Ba2AuScO4 in P4/mmm; DFT-r2SCAN; average frequency weighted by the Ba partial VDOS: 100 1/cm; average frequency weighted by the Au partial VDOS: 95 1/cm; average frequency weighted by the Sc partial VDOS: 292 1/cm; average frequency weighted by the O partial VDOS: 358 1/cm
Ca3BN3 in P4/mmm; DFT-r2SCAN; average frequency weighted by the Ca partial VDOS: 218 1/cm; average frequency weighted by the B partial VDOS: 765 1/cm; average frequency weighted by the N partial VDOS: 460 1/cm
RhYTe in F-43m, evaluated at temperature T = 300 K; DFT-r2SCAN; lattice thermal conductivity κL: 7.2 W/m-K; κ_lat without phonon-isotope scattering: 7.3 W/m-K; lattice thermal conductivity at a grain size of 100 nm: 5.1 W/m-K; lattice heat diffusivity: 4.2 mm²/s; CV/V: 1.74 MJ/(m³ K); anharmonic phonon line width in % of frequency (heat-capacity-weighted average): 0.72
TiIrZnAl in F-43m; DFT-r2SCAN; vibrational frequency with the highest IR intensity: 123 1/cm; absolute infrared intensity of the most intense band: 1324 km/mol; total infrared intensity: 1697 km/mol; ωLO,max: 303 1/cm